Simulation summary

RPBE on r2SCAN geometries predicts that the Mo PKA in MoS2 (2H polytype, bonded to 6 S, 150-atom cell at 0 K, at r2SCAN+rVV10's lattice, kicked about 3° off the line of one of its bonds, towards that neighbour, 3° from pointing at a bonded neighbour, 130° from the c axis, on a line that passes 0.1 Å from the S atom 2.4 Å ahead, one trajectory after a recoil of 17.2 eV) (remark: not checked against measurements) has a stored defect energy after relaxation of 10.70 eV.
r2SCAN gives the Ge PKA in SiGe in #216 (PKA coordinated by 4 Si, 144-atom supercell, 0 K, recoil direction [-0.2 -1 -0.57], 29° from the direction to a bonded neighbor, impact parameter 1.2 Å with the Si atom 2.1 Å ahead, single trajectory, PKA energy 22.6 eV) (remark: not checked against measurements) a stored defect energy after relaxation of 7.02 eV.
r2SCAN gives the Ge PKA in Ge in #227 (PKA bonded to 4 Ge, 144-atom supercell, T = 0 K, recoil about 3° off [111] and 3° from the direction to a bonded neighbor, impact parameter 0.1 Å with the Ge atom 2.5 Å ahead, single trajectory at a PKA energy of 11.9 eV) (remark: not checked against measurements) a stored defect energy after relaxation of 6.00 eV.
r2SCAN molecular dynamics gives the O PKA in SiO2 (alpha-quartz lattice, 180-atom simulation box at 0 K, [-0.37 -0.63 1 -0.83] recoil from a site 2-fold coordinated by Si, 23° off head-on with a bonded neighbor, Si atom 1.5 Å along and 0.6 Å off the launch line) (remark: not checked against measurements) a stored energy of the relaxed damage for a recoil energy of 35.7 eV of 4.89 eV and a stored energy of the relaxed damage for a recoil energy of 42.8 eV of 8.35 eV.
RPBE on r2SCAN geometries predicts that the O PKA in MgO in #225 (E_PKA = 20.6 eV, one run, T = 0 K, 184 atoms, CN = 6 (Mg), initial velocity ≈3° off [110] and 44° off the PKA→bonded neighbor vector, impact parameter b = 0.2 Å to O 3.0 Å ahead) (remark: not checked against measurements) has a stored defect energy after relaxation of 9.80 eV.
PBEsol on r2SCAN geometries gives the C PKA in C in #227 (PKA coordinated by 4 C, 184-atom supercell, 0 K, recoil direction [-0.04 -0.73 1], 35° from the direction to a bonded neighbor, impact parameter 0.4 Å with the C atom 2.5 Å ahead, single trajectory, PKA energy 27.1 eV) (remark: not checked against measurements) a stored defect energy after relaxation of 7.02 eV.
r2SCAN molecular dynamics predicts that the O PKA in Al2O3 (corundum structure, PKA coordinated by 4 Al, 190-atom supercell, T = 0 K, recoil direction about 3° from [11-20] and 24° from the direction to a bonded neighbor, impact parameter 0.2 Å with the O atom 4.8 Å ahead) (remark: not checked against measurements) has a stored energy of the relaxed damage for a recoil energy of 42.8 eV of 11.68 eV.
PBEsol on r2SCAN geometries gives the Si PKA in Si3N4 (β-Si3N4 prototype, PKA CN = 4 (N), N = 182 atoms, T = 0 K, v_0 at ≈3° to [-1010] and 55° to a PKA→neighbor bond, impact parameter b = 0.9 Å for N 3.2 Å downrange, E_PKA = 74 eV, single run) (remark: not checked against measurements) a stored defect energy after relaxation of 15.87 eV.
PBEsol on r2SCAN geometries predicts that a recoiling C atom in SiC in P63mc (4H polytype, on one of the polytype's inequivalent sites, bonded to 4 Si, 192-atom cell at 0 K, kicked about 3° off [11-20], 36° from pointing at a bonded neighbour, on a line that passes 0.2 Å from the C atom 3.1 Å ahead, one trajectory after a recoil of 20.6 eV) (remark: not checked against measurements) has a stored defect energy after relaxation of 9.52 eV.
HSE06 on r2SCAN geometries gives the Al PKA in AlN in #186 (wurtzite phase, primary knock-on atom with 4 N nearest neighbors, 192-atom simulation cell, T = 0 K, initial velocity ~3° from antiparallel to the vector to one of them, 67° from the vector to a nearest neighbor and 72° from the c-axis, aimed 1.3 Å wide of the Al atom 4.2 Å ahead, one 29.7 eV recoil event) (remark: not checked against measurements) a stored defect energy after relaxation of 11.48 eV.
r2SCAN gives the O PKA in HfO2 (monoclinic baddeleyite structure, axes a < b < c, β = 99°, bonded to 3 Hf, 192-atom cell at 0 K, kicked about 3° off the line of one of its bonds, away from that neighbour, 33° from pointing at a bonded neighbour, 112° from the c axis, on a line that passes 1.0 Å from the O atom 2.3 Å ahead, one trajectory after a recoil of 29.7 eV) (remark: not checked against measurements) a stored defect energy after relaxation of 4.83 eV.
RPBE on r2SCAN geometries gives the As PKA in GaAs in #216 (PKA bonded to 4 Ga, 144-atom supercell, T = 0 K, recoil about 3° off [-1-1-1] and 3° from the direction to a bonded neighbor, impact parameter 0.1 Å with the Ga atom 2.5 Å ahead, single trajectory at a PKA energy of 10.9 eV) (remark: not checked against measurements) a stored defect energy after relaxation of 4.44 eV.